Computed values

a shorted capacitor of polar (Pca21) ZrO2 (111) between Ru(0001) electrodes, 6 cation planes thick, hcp Ru strained to fit the film, abrupt single-domain model, polarization counted from cubic fluorite, with 1/2 H added for each outermost cation at its top interface, polarized toward the top interface
functional: LDA on r²SCAN+rVV10 geometries
remark: not checked against measurements
n-type Schottky barrier shift at the top interface with respect to the stoichiometric case: -0.12 eV

ferroelectric Pca2_1 Hf0.5Zr0.5O2(001) film sandwiched between Ti-terminated TiN(111) electrodes under short-circuit conditions, 8 cation planes thick, ordered alloy, rock-salt TiN strained to fit the film, single domain, polarization counted from cubic fluorite, with Al in place of all the outermost cations and 1/2 O removed for each outermost cation at its top interface, polarized toward the top interface
functional: LDA on r²SCAN+rVV10 geometries
remark: not checked against measurements; an interface reacted; the reference film became distorted at an interface
n-type Schottky barrier shift at the top interface with respect to the stoichiometric case: 0.13 eV

capacitor at V = 0 (film: wurtzite Al0.67Sc0.33N (0001), both electrodes: TiN (111) with Ti termination), 8 cation planes thick, ordered alloy with zigzag chains of the rarer cation, rock-salt TiN strained to fit the film, single domain, with 1/3 O added for each outermost cation at its top interface, polarized away from the top interface
functional: RPBE on r²SCAN+rVV10 geometries
remark: not checked against measurements; the electrode is strained by up to 5.6%; an interface reacted; sensitive to spin; carriers spilled into the film in r2SCAN+rVV10, so barriers and fields reflect a pinned band edge, not the interface
n-type Schottky barrier shift at the top interface with respect to the stoichiometric case: -0.88 eV

polar orthorhombic Hf0.5Zr0.5O2(111) thin film (space group Pca2_1) with iridium (111) top and bottom electrodes shorted together, 6 cation planes thick, ordered alloy, fcc Ir strained to fit the film, abrupt single-domain model, polarization counted from cubic fluorite, with 1/2 O added and 1/2 H added for each outermost cation at its top interface, polarized toward the top interface
functional: LDA on r²SCAN+rVV10 geometries
remark: not checked against measurements
n-type Schottky barrier shift at the top interface with respect to the stoichiometric case: 0.58 eV

a shorted capacitor of polar (Pca21) HfO2 (111) between Ru(0001) electrodes, 6 cation planes thick, hcp Ru strained to fit the film, abrupt single-domain model, polarization counted from cubic fluorite, with 1 O added for each outermost cation at its top interface, polarized toward the top interface
functional: r²SCAN+rVV10
remark: not checked against measurements
n-type Schottky barrier shift at the top interface with respect to the stoichiometric case: 0.71 eV

capacitor at V = 0 (film: wurtzite AlN (0001), both electrodes: TiN (111) with Ti termination), 8 cation planes thick, rock-salt TiN strained to fit the film, abrupt single-domain model, with 1/3 N added for each outermost cation at its top interface, polarized toward the top interface
functional: RPBE on r²SCAN+rVV10 geometries
remark: not checked against measurements; sensitive to spin in the reference capacitor
n-type Schottky barrier shift at the top interface with respect to the stoichiometric case: 0.50 eV

short-circuited W(110)/Pca2_1-ZrO2(001)/W(110) heterostructure, 8 cation planes thick, bcc W strained to fit the film, abrupt single-domain model, polarization counted from cubic fluorite, with 1/2 F added for each outermost cation at its top interface, polarized away from the top interface
functional: r²SCAN+rVV10
remark: not checked against measurements
n-type Schottky barrier shift at the top interface with respect to the stoichiometric case: -0.28 eV

a shorted capacitor of polar (Pca21) ZrO2 (001) between Ti-ended TiN(111) electrodes, 8 cation planes thick, rock-salt TiN strained to fit the film, abrupt single-domain model, polarization counted from cubic fluorite, with 1/2 F added for each outermost cation at its top interface, polarized away from the top interface
functional: TASK on r²SCAN+rVV10 geometries
remark: not checked against measurements; a band edge is near the Fermi level in r2SCAN+rVV10, so carriers may spill into the film; electrons in the film probably pin an interface's barrier; a band edge is near the Fermi level in r2SCAN+rVV10, so carriers may spill into the film in the reference capacitor; electrons in the film probably pin an interface's barrier in the reference capacitor
n-type Schottky barrier shift at the top interface with respect to the stoichiometric case: -0.08 eV